When a (11-20) slab of SnCdPAs (space group R3m) (8.5 Å thick) is calculated with PBEsol, the ionization potential is 4.9 eV.
When the (110) surface of CaHF (space group F-43m) (11.5 Å film) is calculated with PBE, the ionization potential is 4.9 eV.
When a (110) slab of zinc-blende CuI (6.3 Å thick) is calculated with PBEsol, the ionization potential is 4.9 eV. In experiments on CuI (F-43m), the ionisation energy is 6 eV (photoemission threshold).
We ran HSE06@PBE on a (100) slab of Al2Ga3P2As3 (space group Imm2) (6.0 Å thick) and found that its ionization potential is 5.7 eV.
We ran PBE+D3(BJ) on a (11-20) slab of AlInPAs (space group P3m1) (6.1 Å thick) and found that its ionization potential is 5.4 eV.
When a free-standing 2D crystal of MoWSe3Te is calculated with PBEsol (remark: doubtful), the ionization potential is 5.3 eV.
We ran PBEsol on a (110) film of HgS (about 10 Å thick) and found that its ionization potential is 5.5 eV.
When a free-standing 2D crystal of Sb2Te3 (space group R-3m) (N = 3 layers) is calculated with PBE+D3(BJ), the ionization potential is 4.6 eV.